{"compound": "PdAu₆Sn", "space_group": "I4/mmm, no. 139", "system": "same cell size and shape as PdAu₆Ga", "method": "PET-OMat-S (machine-learned potential)", "bulk modulus [GPa]": 161}
{"compound": "Rb₂CuCl₃", "space_group": "I4/mmm, no. 139", "method": "MACE-MPA-0 (machine-learned potential)", "bulk modulus [GPa]": 13}
{"compound": "CdWN₂", "space_group": "P6₃/mmc, no. 194", "system": "same cell size and shape as ZnWN₂", "method": "GGA-PBEsol", "bulk modulus [GPa]": 460}
{"compound": "Zr3Hf2S7Se3", "space_group": "P3m1", "method": "PET-OMAD-S+D3(BJ) (machine-learned potential)", "bulk modulus [GPa]": 47}
{"compound": "In₃Ga₃P₂As₄", "space_group": "P3m1, no. 156", "method": "PET-MAD-S 1.6 (machine-learned potential)", "bulk modulus [GPa]": 62}
{"compound": "MgLa₂SiS₆", "space_group": "R3̄, no. 148", "method": "r2SCAN meta-GGA", "bulk modulus [GPa]": 69}
{"compound": "Ti₂GaAl₃", "space_group": "R3̄m, no. 166", "system": "same cell size and shape as Hf₂GaAl₃", "method": "PET-MAD-S 1.6 (machine-learned potential)", "bulk modulus [GPa]": 77}
{"compound": "NpPd₂Si₂", "space_group": "I4/mmm, no. 139", "method": "MACE-MPA-0 (machine-learned potential)", "remark": "not the ground state", "bulk modulus [GPa]": 133}
{"compound": "Rb2SnH5F", "space_group": "I4mm", "method": "HSE06 hybrid DFT", "bulk modulus [GPa]": 14}
{"compound": "Hf₄AuZnC₂", "space_group": "P6̄m2, no. 187", "method": "MACE-MPA-0 (machine-learned potential)", "bulk modulus [GPa]": 115}
{"compound": "ScGaAl₂N₄", "space_group": "C2/m, no. 12", "method": "SevenNet-0 (machine-learned potential)", "bulk modulus [GPa]": 225}
{"compound": "CaYSe₂", "space_group": "P4/mmm, no. 123", "method": "SevenNet-l3i5 (machine-learned potential)", "bulk modulus [GPa]": 58}
{"compound": "TiTa₄W₅", "space_group": "P4/mmm, no. 123", "method": "EAM (force field)", "bulk modulus [GPa]": 233}
{"compound": "VPt₇Ge₂", "space_group": "I4/mmm, no. 139", "method": "MACE-MPA-0 (machine-learned potential)", "bulk modulus [GPa]": 194}
{"compound": "WSn₂", "space_group": "Fddd, no. 70", "method": "r2SCAN meta-GGA", "bulk modulus [GPa]": 136}
{"compound": "AlB2", "space_group": "P6/mmm", "observed": "bulk modulus = 170 GPa", "method": "r2SCAN meta-GGA", "bulk modulus [GPa]": 196}